amorphous In-Ga-Zn oxide (In:Ga:Zn = 2:1:3), O atom (bonded to 3 In and 1 Zn; 2.94 Å from the defect) at interstitial H (charge -1; as H on metal; nearest metals In at 1.8 Å, Zn at 2.4 Å, Zn at 2.5 Å, In at 2.8 Å and Zn at 3.0 Å) / r2SCAN meta-GGA (remark: such values missed their lab check; a learned potential made the glass; usually not the lowest form at this charge) / ¹⁷O quadrupole coupling C_Q (eQV_zz/h) 3.28 MHz / electric field gradient asymmetry parameter 0.42
reaction W(C6H6)2* + O* → W(C6H6)* + cyclo[CH(O)CHCHCHCHCH]* on W(110) / harmonic transition-state theory on r2SCAN+rVV10//rev-vdW-DF2 (remark: the same calculation in rev-vdW-DF2 missed its lab check on barriers; an adsorbate's ring lies on the surface, and has nearly left its metal; only an estimate, as no saddle converged) / log10 of the reverse reaction rate per site in s⁻¹ at unit coverages and 300 °C -24.3
clean Rh(111) surface, band of the antisymmetric deformation of CH3 bonded to C (mixed with the umbrella of CH3 bonded to C; the lower in wavenumber of 2 such; one mode per cell) at the reacting site before the step Et* + H* → C2H6 (earlier: C2H6 dissociates at a bond to H), A_cell = 1.0 nm² / r2SCAN+rVV10 (remark: not checked against measurements) / out-of-plane IR intensity per cell 0.4 km/mol
fluorinated monoclinic HfO2(-111), with 18.3 F per nm², surface Hf atom (bonded to 5 F and 2 O, and to C of the adsorbate; 0.8 Å below the adsorbate-free surface's top heavy atom) beside intact adsorbed MgCp2, coverage 0.76 per nm² / HSE06 ΔSCF on r2SCAN+rVV10 geometries (remark: its lab check passed, but had no case like this; the surface is metastable, as it has a lower form; partly dissociated, with a bond stretched by over 18%; a bond of the surface opens; less sure, as electrons probably drifted into a level that the hole pulls down; less sure for a transition metal in a compound) / Hf 4f7/2 chemical shift referenced to the substrate's own Hf 4f7/2 line 1.47 eV